Calculations on the (10-17) surface of NaCaCl3 (R-3) with r2SCAN (remark: perhaps lowered by a distortion) yield an E_surf of 0.22 J m-2.
Calculations on the (102) face of Ce3 Os1 Si1 (Fmmm) with r2SCAN yield an E_surf of 1.02 J m-2.
With r2SCAN, we obtain for the (0001) surface of Ca2PH (R-3m) (remark: may be polar) an E_surf of 0.80 J m-2.
With r2SCAN, we obtain for the (11-20) surface of FeCo3Ge (R3m) an E_surf of 1.93 J m-2.
Calculations on the (10-10) face of N2 Sc3 Zn1 (P6_3/mmc) with r2SCAN yield an E_surf of 1.21 J m-2.
With r2SCAN, we obtain for the (10-10) face of Ge3 Mn5 (P6_3/mcm) an E_surf of 1.38 J m-2.
With r2SCAN, we obtain for the (111) surface of MnPtSb (F-43m) an E_surf of 1.11 J m-2.
With r2SCAN, we obtain for the (100) face of Mg1 P2 Sn1 (I-42d) an E_surf of 0.86 J m-2.